(2×1) Si(100) with one chlorine atom chemisorbed on each atom of the surface dimers, etch step (*Si)2(*SiCl)SiCl + ClF(g) → (*Si)2SiClF + *SiCl2 (ClF breaking the Si-Si dimer bond), supercell cross-section 1.18 nm²
functional: transition-state theory on HSE06-D3(BJ)//r2SCAN+rVV10
remark: r2SCAN+rVV10 missed its lab check on barriers; a lower path may exist; for an etchant aimed at that atom, though a free one may go elsewhere
log10 of the rate of crossing the barrier in s⁻¹ (from the gas at 1 Torr, per free site, 25 °C): -6.4
log10 of the rate of crossing the barrier in s⁻¹ (from the gas at 1 Torr, per free site, 250 °C): -2.6
log10 of the rate of crossing the barrier in s⁻¹ (from the gas at 1 Torr, per free site, 600 °C): -0.4
log10 of the rate constant of crossing the barrier in s⁻¹ (from the adsorbed state, 25 °C): 1.3
log10 of the rate constant of crossing the barrier in s⁻¹ (from the adsorbed state, 250 °C): 5.9

amorphous Si3N4 slab bearing 4.3 NH2 and 4.3 NH per square nanometer of surface, etch step (*N)2(*NH)SiF + H2O(g) → (*N)2SiF(OH)···*NH2 (H2O adding across the Si-N back bond (to *NH)), the Si of the starting SiFN₃ unit, with bonds of 1.61 Å to F and 1.70, 1.78, 1.82 Å to N, 1.16 nm² cell
functional: transition-state theory on rev-vdW-DF2//r2SCAN+rVV10
remark: r2SCAN+rVV10 missed its lab check on barriers; its edge-sharing tetrahedra may be unusually reactive; one patch of a glass that a learned potential made; one site of one small amorphous model; the surface is metastable, as it has a lower form
log10 of the rate of crossing the barrier in s⁻¹ (from the gas at 1 Torr, per free site, 25 °C): -24.1
log10 of the rate of crossing the barrier in s⁻¹ (from the gas at 1 Torr, per free site, 250 °C): -13.0
log10 of the rate of crossing the barrier in s⁻¹ (from the gas at 1 Torr, per free site, 600 °C): -7.0
log10 of the rate constant of crossing the barrier in s⁻¹ (from the adsorbed state, 25 °C): -23.1
log10 of the rate constant of crossing the barrier in s⁻¹ (from the adsorbed state, 250 °C): -7.9
log10 of the rate constant of crossing the barrier in s⁻¹ (from the adsorbed state, 600 °C): 0.2

α-cristobalite SiO2(101) with 4.9 single silanols per nm², etch step (*CH2)SiF3 + H2O(g) → *CH3 + SiF3(OH)(g) (H2O breaking the last Si-C back bond), 1.63 nm² cell
functional: transition-state theory on rev-vdW-DF2//r2SCAN+rVV10
remark: r2SCAN+rVV10 missed its lab check on barriers
log10 of the rate of crossing the barrier in s⁻¹ (from the gas at 1 Torr, per free site, 25 °C): -21.3
log10 of the rate of crossing the barrier in s⁻¹ (from the gas at 1 Torr, per free site, 250 °C): -11.6
log10 of the rate of crossing the barrier in s⁻¹ (from the gas at 1 Torr, per free site, 600 °C): -6.3
log10 of the rate constant of crossing the barrier in s⁻¹ (from the adsorbed state, 25 °C): -19.8
log10 of the rate constant of crossing the barrier in s⁻¹ (from the adsorbed state, 250 °C): -6.5
log10 of the rate constant of crossing the barrier in s⁻¹ (from the adsorbed state, 600 °C): 0.5

Ge(111) surface with each topmost Ge atom bonded to one H atom, etch step (*Ge)GeF3 + H2O(g) → *GeH + GeF3(OH)(g) (H2O breaking the last Ge-Ge back bond; once the site has reacted with 2 HF), supercell cross-section 1.25 nm²
functional: transition-state theory on rev-vdW-DF2//r2SCAN+rVV10
remark: r2SCAN+rVV10 missed its lab check on barriers
log10 of the rate of crossing the barrier in s⁻¹ (from the gas at 1 Torr, per free site, 25 °C): -18.6
log10 of the rate of crossing the barrier in s⁻¹ (from the gas at 1 Torr, per free site, 250 °C): -9.1
log10 of the rate of crossing the barrier in s⁻¹ (from the gas at 1 Torr, per free site, 600 °C): -3.8
log10 of the rate constant of crossing the barrier in s⁻¹ (from the adsorbed state, 25 °C): -13.9
log10 of the rate constant of crossing the barrier in s⁻¹ (from the adsorbed state, 250 °C): -2.8
log10 of the rate constant of crossing the barrier in s⁻¹ (from the adsorbed state, 600 °C): 3.2

clean GaAs(001)-β2(2×4), reaction CCl4(g) → CCl3* + Cl* (dissociative adsorption; CCl3 goes to the As atom and Cl to the Ga atom) at a threefold atom at the trench's edge and the dimer atom that it bears (bare Ga and bare As), 2.55 nm² cell
functional: transition-state theory on rev-vdW-DF2//r2SCAN+rVV10
remark: r2SCAN+rVV10 missed its lab check on barriers; a carrier lies partly on the slab's underside; a spin crossing wasn't calculated; a structure isn't fully relaxed; its electronic state is in doubt; the path was followed in a higher electronic state
log10 of the rate of crossing the barrier in s⁻¹ (from the gas at 1 Torr, per free site, 400 °C): 2.5
log10 of the rate of crossing the barrier in s⁻¹ (from the gas at 1 Torr, per free site, 550 °C): 2.5
log10 of the rate of crossing the barrier in s⁻¹ (from the gas at 1 Torr, per free site, 700 °C): 2.6
log10 of the rate constant of crossing the barrier in s⁻¹ (from the adsorbed state, 400 °C): 10.0
log10 of the rate constant of crossing the barrier in s⁻¹ (from the adsorbed state, 550 °C): 10.4
log10 of the rate constant of crossing the barrier in s⁻¹ (from the adsorbed state, 700 °C): 10.8

hydroxylated w-ZnO(10-10) (3.0 terminal OH, 3.0 bridging OH and 3.0 H2O per nm²), reaction O-H* + GaMe3 → O-GaMe2* + CH4 (first ligand exchange), periodic surface cell, 1.34 nm²
functional: transition-state theory on r2SCAN+rVV10
remark: this method missed its lab check on barriers
log10 of the rate of crossing the barrier in s⁻¹ (from the gas at 1 Torr, per free site, 200 °C): 4.0
log10 of the rate of crossing the barrier in s⁻¹ (from the gas at 1 Torr, per free site, 300 °C): 3.4
log10 of the rate of crossing the barrier in s⁻¹ (from the gas at 1 Torr, per free site, 400 °C): 2.9
log10 of the rate constant of crossing the barrier in s⁻¹ (from the adsorbed state, 100 °C): 4.7
log10 of the rate constant of crossing the barrier in s⁻¹ (from the adsorbed state, 200 °C): 6.5
log10 of the rate constant of crossing the barrier in s⁻¹ (from the adsorbed state, 300 °C): 7.6

(110) face of rutile SnO2 without adsorbates, ligand transfer O* + COF2 → O-COF* + F*, which hands F to a top Sn atom (originally bonded to 5 O), 1.29 nm^2 surface supercell
functional: transition-state theory on rev-vdW-DF2//r2SCAN+rVV10
remark: not checked against measurements; a barrierless path may exist; a higher saddle may lie on the way; sensitive to the slab's thickness; the saddle covers only a later part of the step
log10 of the rate of crossing the barrier in s⁻¹ (from the gas at 1 Torr, per free site, 350 °C): 4.2
log10 of the rate constant of crossing the barrier in s⁻¹ (from the adsorbed state, 150 °C): 4.6
log10 of the rate constant of crossing the barrier in s⁻¹ (from the adsorbed state, 250 °C): 6.1
log10 of the rate constant of crossing the barrier in s⁻¹ (from the adsorbed state, 350 °C): 7.2

amorphous-state AlOF, ligand transfer F* + SiBr4 → Br* + SiFBr3, which hands Br to a top Al atom (originally bonded to 4 F and 2 O), 1.39 nm^2 surface supercell
functional: transition-state theory on rev-vdW-DF2//r2SCAN+rVV10
remark: r2SCAN+rVV10 missed its lab check on barriers; a lower path may exist; one site of one small amorphous model; the barrier may be largely the molecule's release from another site; the starting site has a lower form
log10 of the rate of crossing the barrier in s⁻¹ (from the gas at 1 Torr, per free site, 150 °C): -11.1
log10 of the rate of crossing the barrier in s⁻¹ (from the gas at 1 Torr, per free site, 250 °C): -9.0
log10 of the rate of crossing the barrier in s⁻¹ (from the gas at 1 Torr, per free site, 350 °C): -7.5
log10 of the rate constant of crossing the barrier in s⁻¹ (from the adsorbed state, 150 °C): -4.9
log10 of the rate constant of crossing the barrier in s⁻¹ (from the adsorbed state, 250 °C): -1.7
log10 of the rate constant of crossing the barrier in s⁻¹ (from the adsorbed state, 350 °C): 0.5